{"compound": "InGa2Al2P5", "space_group": "C222", "method": "PBEsol", "remark": "doubtful: it relaxed to a cell whose proportions differ from the given one's by over 8%", "hole effective mass mh* harmonically averaged over directions [mₑ]": 0.281, "configurational energy (I-4m2 ordering taken as zero) [meV/atom]": -3.758}
{"compound": "NaAg2AlCl6", "space_group": "Fm-3m", "method": "PBEsol", "hole effective mass mh* harmonically averaged over directions [mₑ]": 1.436}
{"compound": "PbB2HfO6", "space_group": "R-3", "method": "LAK", "hole effective mass mh* harmonically averaged over directions [mₑ]": 1.873}
{"compound": "Sr2NbN3", "space_group": "C2/c", "system": "+1% equibiaxial strain in (001)", "method": "PBEsol", "hole effective mass mh* harmonically averaged over directions [mₑ]": 1.845, "strain energy per atom [meV/atom]": 1.422, "mean biaxial stress (tension positive) [GPa]": 1.429}
{"compound": "TiPt2S6", "space_group": "R-3", "system": "at 6 GPa", "method": "r2SCAN+D3(BJ)", "hole effective mass mh* harmonically averaged over directions [mₑ]": 0.416}
{"compound": "Mg4SSe2Te", "space_group": "C2", "method": "PBEsol", "remark": "doubtful", "hole effective mass mh* harmonically averaged over directions [mₑ]": 1.273}
{"compound": "Li2ZnSnS4", "space_group": "P-42c", "method": "PBEsol", "hole effective mass mh* harmonically averaged over directions [mₑ]": 0.563}
{"compound": "Pb3Cl2Br4", "space_group": "P-3m1", "method": "r2SCAN+rVV10", "hole effective mass mh* harmonically averaged over directions [mₑ]": 2.782, "median of the optical transition energies [eV]": 5.923}
{"compound": "CsPo", "space_group": "Pbam", "system": "+3% equibiaxial strain in (001)", "method": "TASK", "hole effective mass mh* harmonically averaged over directions [mₑ]": 0.794}
{"compound": "CsKS", "space_group": "Pnma", "system": "cell parameters taken from RbKS", "method": "PBEsol", "remark": "doubtful", "hole effective mass mh* harmonically averaged over directions [mₑ]": 1.364}
{"compound": "CH8N4O4Te", "space_group": "P-1", "system": "-2% equibiaxial strain in (100)", "method": "r2SCAN+rVV10", "hole effective mass mh* harmonically averaged over directions [mₑ]": 2.735, "strain energy per atom [meV/atom]": -0.076, "mean biaxial stress (tension positive) [GPa]": -0.153}
{"compound": "ordered Zr0.5Ti0.5O2", "space_group": "P-42_1m", "method": "LDA", "hole effective mass mh* harmonically averaged over directions [mₑ]": 2.304}
{"compound": "CH3F", "space_group": "P2_1/c", "method": "rVV10", "remark": "doubtful", "hole effective mass mh* harmonically averaged over directions [mₑ]": 2.891}
{"compound": "C6H14As4O4Te2", "space_group": "P-1", "method": "rVV10", "hole effective mass mh* harmonically averaged over directions [mₑ]": 1.473, "Voigt–Reuss–Hill shear modulus [GPa]": 2.97, "Young's modulus (Voigt–Reuss–Hill average) [GPa]": 7.95, "νH": 0.340}
{"compound": "Al7As5Sb2", "space_group": "R3m", "method": "PBEsol", "hole effective mass mh* harmonically averaged over directions [mₑ]": 0.277}
{"compound": "LiAlTe2", "space_group": "I-42d", "method": "rSCAN", "hole effective mass mh* harmonically averaged over directions [mₑ]": 0.461}
{"compound": "HgI", "space_group": "I4/mmm", "system": "at 2 GPa", "method": "r2SCAN+D3(BJ)", "hole effective mass mh* harmonically averaged over directions [mₑ]": 0.410}
{"compound": "C5H5FIN", "space_group": "P21/m", "system": "at 1.5 GPa", "method": "rVV10", "remark": "doubtful", "hole effective mass mh* harmonically averaged over directions [mₑ]": 1.621}
{"compound": "SnPt3S8", "space_group": "C2/m", "method": "optB88-vdW", "hole effective mass mh* harmonically averaged over directions [mₑ]": 0.637}
{"compound": "MgLa2SiO6", "space_group": "R-3", "system": "(0001)-plane biaxial strain: -3.6%, cell clamped out of plane", "method": "SCAN", "remark": "doubtful", "hole effective mass mh* harmonically averaged over directions [mₑ]": 1.758}
{"compound": "LiLuS2", "space_group": "R-3m", "system": "-1.5% equibiaxial strain in (0001)", "method": "PBEsol", "hole effective mass mh* harmonically averaged over directions [mₑ]": 0.573, "strain energy per atom [meV/atom]": 3.958, "mean biaxial stress (tension positive) [GPa]": -2.310}
{"compound": "Na4SrAs2", "space_group": "R-3m", "method": "PBEsol", "hole effective mass mh* harmonically averaged over directions [mₑ]": 0.553}
{"compound": "Pb4GeSe5", "space_group": "I4", "method": "GLLB-SC", "hole effective mass mh* harmonically averaged over directions [mₑ]": 0.251}
{"compound": "C4H24Cl2N8NiO8Se4", "space_group": "P-1", "system": "on the lattice of C4H24Cl2N8NiO8S4", "method": "HSE06", "hole effective mass mh* harmonically averaged over directions [mₑ]": 2.182, "highest spin magnetic moment among all atomic sites [μB]": 1.650}